The initial uptake of HfCl4 after the inhibitor butylphosphonic acid (100 Pa; a full layer wherever it stays) on clean C54-TiSi2(001) relative to a-SiO2 with a surface coverage of 4.1 OH nm⁻² (precursor partial pressure 10 Pa) was studied in transition-state theory on r2SCAN+rVV10 (no better than guessing on published processes) (remark: this method missed its lab check on sticking probabilities; first steps on ideal surfaces, not a film's selectivity; one patch of a glass that a learned potential made; the slab has a lower form; this approach missed its lab check on selectivity; uptake on SiO2 may be too high; uptake on TiSi2(001) may be too low), where its decades of uptake selectivity, TiSi2(001) over SiO2, at 150 °C equals 0.0, its decades of uptake selectivity, TiSi2(001) over SiO2, at 250 °C equals 0.0 and its decades of uptake selectivity, TiSi2(001) over SiO2, at 350 °C equals -0.1.